DFT results

Formula; System; Method; Remark; Result
low-density a-InGaZnO4 model with ρ = 5.53 g·cm⁻³; "O atom (bonded to 1 In, 1 Ga and 1 Zn; 3.68 Å from the defect) at interstitial H (charge -1; as a hydroxyl; nearest metals Zn at 2.4 Å, Zn at 2.6 Å, In at 2.8 Å, Zn at 3.2 Å and In at 3.3 Å)"; r²SCAN; "such values missed their lab check; a learned potential made the glass; metals trap two of the electrons, and in HSE06 such forms are almost never as stable as charge +1; the sign means little, as η is near 1"; "¹⁷O quadrupolar coupling constant C_Q -4.82 MHz; quadrupolar asymmetry parameter ηQ 0.96"
amorphous In-Ga oxide (In:Ga = 1:1); "O atom (bonded to 1 In and 2 Ga; 3.42 Å from the defect) at an O vacancy (charge 0; the missing O was bonded to 4 In; nearest metals In at 1.7 Å, In at 2.1 Å, In at 2.5 Å, In at 2.6 Å and Ga at 3.8 Å)"; HSE06 on r2SCAN geometries; "such values missed their lab check; a learned potential made the glass; includes a lasting rearrangement of the glass"; ¹⁷O quadrupolar coupling constant C_Q 5.11 MHz
a-InGaZnO (In:Ga:Zn = 1:3:2); "O atom (bonded to 2 Ga and 1 Zn; 3.45 Å from the defect) at an O vacancy (charge +2; the missing O was bonded to 1 Ga and 2 Zn; nearest metals Zn at 2.4 Å, Zn at 2.6 Å, Ga at 2.8 Å, Ga at 3.4 Å and Ga at 3.4 Å)"; LAK on r2SCAN geometries; "such values missed their lab check; a learned potential made the glass"; ¹⁷O quadrupolar coupling constant C_Q 5.99 MHz
amorphous In-Ga mixed oxide with a molar In-to-Ga ratio of 3:1; "O atom (bonded to 1 In and 2 Ga; 3.45 Å from the defect) at an O vacancy (charge 0; the missing O was bonded to 1 In and 2 Ga; nearest metals Ga at 1.6 Å, Ga at 1.9 Å, In at 2.0 Å, Ga at 3.2 Å and In at 3.2 Å)"; LAK on r2SCAN geometries; "such values missed their lab check; a learned potential made the glass"; ¹⁷O quadrupolar coupling constant C_Q 5.71 MHz
a-InGaZnO (In:Ga:Zn = 4:2:3); O atom (bonded to 3 In and 1 Ga at 1.92 to 2.30 Å), no defects, quench #4; LAK on r2SCAN geometries; "such values missed their lab check; a learned potential made the glass"; ¹⁷O quadrupolar coupling constant C_Q 1.98 MHz
a-InGaZnO (In:Ga:Zn = 1:3:6); "O atom (bonded to 1 In and 3 Zn; 3.27 Å from the defect) at an O vacancy holding one H (charge -1; as H on metal; the missing O was bonded to 2 Ga and 2 Zn; nearest metals Ga at 1.3 Å, Zn at 1.8 Å, Zn at 2.0 Å, Zn at 3.1 Å and Ga at 3.6 Å)"; r²SCAN; "such values missed their lab check; a learned potential made the glass; metals trap two of the electrons, and in HSE06 such forms are almost never as stable as charge +1; includes a lasting rearrangement of the glass"; "¹⁷O quadrupolar coupling constant C_Q -2.00 MHz; quadrupolar asymmetry parameter ηQ 0.80"
amorphous In-Ga-Zn oxide (In:Ga:Zn = 5:1:6); O atom (bonded to 3 In at 2.05 to 2.14 Å), defect-free, quenched sample 2; r²SCAN; "such values missed their lab check; a learned potential made the glass"; "¹⁷O quadrupolar coupling constant C_Q 3.41 MHz; quadrupolar asymmetry parameter ηQ 0.54"
a-Ga2O3; O atom (bonded to 3 Ga at 1.85 to 1.96 Å) (the lower in coupling of 2 such), no defects, quench #2; r2SCAN with semicore states; "such values missed their lab check; a learned potential made the glass; the sign means little, as η is near 1"; ¹⁷O quadrupolar coupling constant C_Q 3.55 MHz
a-InGaZnO (In:Ga:Zn = 3:1:2); "O atom (bonded to 2 In and 2 Zn; 2.52 Å from the defect) at an O vacancy (charge +2; the missing O was bonded to 3 In and 1 Zn; nearest metals In at 2.4 Å, In at 2.5 Å, In at 2.6 Å, Zn at 2.8 Å and In at 3.5 Å)"; HSE06 on r2SCAN geometries; "such values missed their lab check; a learned potential made the glass"; ¹⁷O quadrupolar coupling constant C_Q -2.57 MHz
amorphous In-Ga-Zn oxide (In:Ga:Zn = 1:2:1); "O atom (bonded to 1 In, 2 Ga and 1 Zn; 3.32 Å from the defect) at interstitial H (charge -1; as a hydroxyl; nearest metals Ga at 2.5 Å, Ga at 2.6 Å, Ga at 2.6 Å, Ga at 2.6 Å and In at 2.6 Å)"; LAK on r2SCAN geometries; "such values missed their lab check; a learned potential made the glass; metals trap two of the electrons, and in HSE06 such forms are almost never as stable as charge +1"; ¹⁷O quadrupolar coupling constant C_Q 2.05 MHz
amorphous In-Ga mixed oxide with a molar In-to-Ga ratio of 1:2; "O atom (bonded to 1 In and 2 Ga; 3.32 Å from the defect) at interstitial H (charge -1; as a hydroxyl; nearest metals In at 2.6 Å, In at 2.8 Å, Ga at 2.9 Å, Ga at 3.0 Å and Ga at 3.4 Å)"; HSE06 on r2SCAN geometries; "such values missed their lab check; a learned potential made the glass; metals trap two of the electrons, and in HSE06 such forms are almost never as stable as charge +1"; ¹⁷O quadrupolar coupling constant C_Q 5.64 MHz
a-InGaZnO (In:Ga:Zn = 2:2:1); "O atom (bonded to 3 In and 1 Zn; 2.71 Å from the defect) at interstitial H (charge -1; as H on metal; nearest metals In at 1.9 Å, In at 2.0 Å, In at 2.2 Å, Zn at 2.9 Å and Ga at 3.2 Å)"; HSE06 on r2SCAN geometries; "such values missed their lab check; a learned potential made the glass; usually not the lowest form at this charge"; ¹⁷O quadrupolar coupling constant C_Q -2.62 MHz
a-InGaZnO (In:Ga:Zn = 1:1:2); O atom (bonded to 2 Ga and 1 Zn at 1.83 to 2.11 Å), no defects, quench #6; r2SCAN with semicore states; "such values missed their lab check; a learned potential made the glass"; ¹⁷O quadrupolar coupling constant C_Q -4.09 MHz
amorphous In-Ga mixed oxide with a molar In-to-Ga ratio of 2:1; "O atom (bonded to 2 In and 2 Ga; 2.44 Å from the defect) at interstitial H (charge +1; as a hydroxyl; nearest metals Ga at 2.4 Å, In at 2.4 Å, Ga at 2.6 Å, Ga at 2.6 Å and In at 2.8 Å)"; HSE06 on r2SCAN geometries; "such values missed their lab check; a learned potential made the glass; includes a lasting rearrangement of the glass; the sign means little, as η is near 1"; ¹⁷O quadrupolar coupling constant C_Q 1.73 MHz
amorphous In-Zn mixed oxide with a molar In-to-Zn ratio of 2:1; "O atom (bonded to 2 In and 1 Zn; 3.22 Å from the defect) at an O vacancy (charge +2; the missing O was bonded to 3 In and 1 Zn; nearest metals Zn at 1.9 Å, In at 2.1 Å, In at 2.4 Å, In at 2.9 Å and In at 3.3 Å)"; LAK on r2SCAN geometries; "such values missed their lab check; a learned potential made the glass; includes a lasting rearrangement of the glass"; ¹⁷O quadrupolar coupling constant C_Q 1.61 MHz
a-InGaZnO (In:Ga:Zn = 5:1:3); "O atom (bonded to 2 In, 1 Ga and 1 Zn; 2.84 Å from the defect) at interstitial H (charge +1; as a hydroxyl; nearest metals Zn at 2.2 Å, Ga at 2.5 Å, In at 2.7 Å, In at 2.7 Å and In at 2.7 Å)"; HSE06 on r2SCAN geometries; "such values missed their lab check; a learned potential made the glass; the structure isn't a minimum in HSE06"; ¹⁷O quadrupolar coupling constant C_Q 2.91 MHz